[harmonic transition-state theory on rev-vdW-DF2] decomposition of adsorbed CH3 to adsorbed CH2 and adsorbed H on the silicon-terminated (10-11) face of hexagonal MoSi2 (remark: this method missed its lab check on barriers): lg(k_fwd/s⁻¹) at 200 °C = 4.4, lg(k_fwd/s⁻¹) at 300 °C = 5.8, lg(k_fwd/s⁻¹) at 400 °C = 6.8, log10 kb (s⁻¹ per site, unit coverages) at 300 °C = 5.5
[r²SCAN] low-density a-InGaZnO4 model with ρ = 5.53 g·cm⁻³, O atom (bonded to 1 In, 1 Ga and 2 Zn; 3.06 Å from the defect) at an O vacancy holding one H (charge +1; as H on metal; the missing O was bonded to 2 In and 1 Ga; nearest metals In at 2.1 Å, In at 2.2 Å, Ga at 2.9 Å, Zn at 3.8 Å and Zn at 4.1 Å) (remark: not checked against measurements; a learned potential made the glass; without the cell's charged background, about 0.2 eV higher per unit of positive charge; with the core hole its sign may differ): initial-state O 1s core-level binding energy shift relative to the O average in the defect-free film = 0.40 eV, O 1s binding energy shift without final-state effects, relative to the same atom in the absence of the defect = 0.08 eV
[B3LYP-D4/C-PCM with no outer waters] aqueous [InCl3(H2O)3], distorted octahedral, singlet: internuclear distance of the In–Cl bond = 2.459 Å, shortest bond distance between indium and an aqua ligand = 2.318 Å, maximum In–O(water) bond length = 2.323 Å
[r²SCAN+rVV10//rev-vdW-DF2] Al(N(CH3)2)(C2H5)* → Al(C2H5)* + N(CH3)2* on the Al-terminated Al3Ti(110) surface (remark: the same calculation in rev-vdW-DF2 missed its lab check): ETS − EIS, with the adsorbed reactant as initial state = 0.85 eV
[RPBE on rescaled r²SCAN geometries] Rh (rhodium) (Fm-3m, No. 225), one fluorine atom captured by a single vacancy, vacancies in equilibrium, under 1 bar of F2, if no compound forms (remark: not checked against measurements): common logarithm of the equilibrium F-to-host atom ratio in solid solution at 100 °C = -20.5, common logarithm of the equilibrium F-to-host atom ratio in solid solution at 400 °C = -12.3, common logarithm of the equilibrium F-to-host atom ratio in solid solution at 800 °C = -8.5
[ωB97M-V//ωB97X-D3(BJ)] Ge(SH)4⁻(g) → Ge(SH)3⁻(g) + SH(g) (remark: not checked against measurements): 0 K dissociation energy = 1.24 eV
[LC-ωPBE] unsaturated bond on a Si atom bonded to three C atoms, close to the interface of Al2O3 on 4H-SiC(0001), 0.9 Å into the 4H-SiC from interface 1, the Si face, (0001), of 4H-SiC against Al2O3, total charge 0, reaction: Si• + H2 → Si-H + H (remark: one path at one site in one model; the end was held apart, and is no minimum; the same calculation in HSE06 missed its lab check): ΔE_rxn = 0.16 eV
[DD-RSH-CAM] rutile MgF2 (P42/mnm), Y on Mg's site (remark: a lower state may be missing; a further charge may be stable; this method missed its lab check): highest thermodynamically stable charge state = 1 e, lowest stable charge state = -1 e
[DD-PBE0] F on O's site in amorphous In-Ga-Zn oxide (In:Ga:Zn = 1:4:1), Fermi level at the conduction band minimum, against ½F2 and ½O2 (remark: a learned potential made the glass; not checked against measurements; some of its traps are shallow in r2SCAN, and may ionise in a larger cell): root-mean-square deviation of the formation energy from its site average, charge -1 = 0.31 eV
[PBEsol ΔSCF on r²SCAN+rVV10 geometries] a-SiO2 with OH coverage of 4.1 nm⁻², N atom (in C4H12N2Sn; bonded to 2 C and Sn; accepting an H bond from O) of the adsorbed product of the step O-H* + O-Sn(NMe2)3* → (O)2Sn(NMe2)2* + HNMe2 (earlier: Sn(NMe2)4 binds at O-H and loses NMe2 as HNMe2), coverage 0.69 per nm² (remark: not checked against measurements; one small patch, and a learned potential made the glass; the surface is metastable, as it has a lower form; the product may have lower forms): N 1s BE shift vs. N bonded to 2 C and Sn in Sn(NMe2)4(g) = 1.52 eV
[ωB97M-V//r²SCAN+rVV10] HfF4 surface with (100) orientation, reaction Hf* + 4 F* + HBr(g) → Hf vacancy + HfF3Br(g) + HF(g) at a top Hf atom (originally bonded to 6 F), 1.52 nm² cell (remark: r2SCAN+rVV10 missed its lab check on which materials etch): overall reaction energy per removed atom = 3.86 eV
[RPBE//r²SCAN+rVV10] H-Ge(100) surface (2×1, 1 H on each dimer atom), etch step (*Ge)2(*GeH)GeH + F(g) → (*Ge)2(*GeH)Ge• + HF(g) (F• taking H), 1.28 nm² cell (remark: r2SCAN+rVV10 missed its lab check on barriers; a lower path may exist; no saddle was found; semilocal DFT tends to lower or remove radicals' barriers): ΔE_overall (maximum of later-state minus earlier-state energy, incl. desorption) = 0.00 eV
[optB88-vdW//rev-vdW-DF2] the reaction Ta(CH3)3Cl2* + H* → Ta(CH3)2Cl2* + CH4* on N-terminated ε-TaN(10-11) (remark: the same calculation in rev-vdW-DF2 missed its lab check; a lower path, on which other bonds change too, may exist; a much lower path may exist): activation barrier with respect to the separately adsorbed reactants = 1.80 eV
[HSE06+rVV10 on r²SCAN+rVV10 geometries] one niobium atom on free-standing monolayer 1H-WSe2 with one tungsten vacancy (remark: the same calculation in r2SCAN+rVV10 missed its lab check): binding energy at the most stable site, relative to the free atom (positive = bound) = 13.90 eV, transition-state energy relative to the isolated atom, for passage through the sheet = -5.61 eV, ΔE at the most stable site, relative to an adatom on the defect-free sheet = -12.14 eV, relative energy of the pass-through transition state (zero: adatom on pristine sheet) = -3.84 eV
[GGA-PBEsol] CoAl (Pm-3m), free-standing 0.41 nm thick (111) film, 5 atomic layers, both faces Al-terminated, 300 K, current along [10-1] (remark: not checked against measurements): Sharvin conductance per width GSh/W at a Fermi-level offset of -0.2 eV = 4.92 G₀/nm, Sharvin conductance per width GSh/W at a Fermi-level offset of -0.1 eV = 5.41 G₀/nm, Sharvin conductance per width GSh/W at a Fermi-level offset of +0.1 eV = 3.21 G₀/nm, Sharvin conductance per width GSh/W at a Fermi-level offset of +0.2 eV = 3.69 G₀/nm
[r²SCAN on HSE06 geometries] 4H-silicon carbide, Co-for-Si substitution, 4H polytype, charge 0, spin 1/2, on the hexagonal site of Si, about Cs symmetry, nucleus: Si with 4 C at 1.88 to 1.90 Å, 3.08 Å from the atom with the most spin, mean of 2 alike (remark: may be spin-contaminated; the isotropic part lacks core polarization): ²⁹Si isotropic hf coupling (Axx + Ayy + Azz)/3 = -8.97 MHz, A_dip(²⁹Si) (A∥ = A_iso + 2A_dip) = -0.51 MHz
[harmonic transition-state theory on RPBE//rev-vdW-DF2] reaction Co(EtCp)* → Co(cyclo[C(CHCH3)CHCHCHCH])* + H* on Si-terminated CoSi2(111): lg(k_fwd/s⁻¹) at 200 °C = 2.7, lg(k_fwd/s⁻¹) at 300 °C = 4.5, lg(k_fwd/s⁻¹) at 400 °C = 5.8, log10 kb (s⁻¹ per site, unit coverages) at 300 °C = 6.9
[PBE0-D3(BJ)//ωB97X-D3(BJ)] CoF → Co + F (gas phase) (remark: not checked against measurements; a ground state's spin is unsure): bond dissociation energy at 0 K = 4.53 eV
[r²SCAN+rVV10] freestanding anatase (I41/amd) TiO2 (001) slab with 6 cation layers, 2×2 cell, with 2 × (O added as a peroxide) on each face per 57 Å² cell (remark: not checked against measurements): mean effective coordination number CN_eff for cation plane 1 from the top surface and its counterpart from the bottom surface = 5.0, mean effective coordination number CN_eff for cation plane 2 from the top surface and its counterpart from the bottom surface = 6.0, mean effective coordination number CN_eff for cation plane 3 from the top surface and its counterpart from the bottom surface = 6.0
[GGA-PBEsol] t-Hf0.5Zr0.5O2:Ga (P42/nmc) with 6.25% Ga on the cation sublattice and 1.56% charge-compensating V_O on the O sublattice, clamped to the polar phase's (111) plane at -1% biaxial strain, in its own lowest orientation, one quasi-random Hf15Zr15Ga2O63 cell (remark: not checked against measurements; the tetragonal cell is distorted, and is tetragonal only on average): pseudocubic lattice parameter, shortest axis = 5.055 Å, intermediate axis length of the pseudocubic unit cell = 5.071 Å, max(apc, bpc, cpc) = 5.161 Å
[one-shot HSE06 on r²SCAN+rVV10 orbitals and geometries] free-standing HfO2 slab (parent phase: polar orthorhombic Pca21, orientation: (111), cation layers: 5), polar axis c, at +1.5% biaxial strain, bare (remark: not checked against measurements; includes the effect of the field from its faces' net charge): slab excess energy over the equally strained bulk, divided by the combined area of both faces = 1.399 J/m2, E − E_bulk(monoclinic P21/c, unstrained) = 490.7 meV per cation
[HSE] free-standing 2H-WSe2 monolayer with an adsorbed K atom (remark: such sites, shapes and spins missed their lab check): vertical distance of K above the outermost atomic plane, charge -1 = 2.53 Å, Bader charge of the K atom in charge state -1 = 0.85 e
[rev-vdW-DF2//r²SCAN+rVV10] hydroxylated monoclinic ZrO2(001) surface with a bridging OH density of 7.5 nm⁻², reaction O-H* + ZrCp(NMe2)3 → O-Zr(C5H5)(NMe2)2* + HNMe2 (first ligand exchange), 1.07 nm² cell (remark: not checked against measurements): reactant adsorption energy (negative if bound) = -0.95 eV, ΔE_rxn from the separated reactants to the separated products = -1.37 eV, energy change from the separated reactants to the separated products, at the energetically preferred site found = -1.93 eV, E_rxn with the gaseous product still adsorbed, relative to the separated reactants = -1.08 eV
[r²SCAN-D4//ωB97X-D3(BJ)] gas-phase electron-impact dissociative ionization LuH3 + e⁻ → H⁺ + LuH2 + 2e⁻ (remark: not checked against measurements): 0 K thermochemical limit for the reaction = 16.57 eV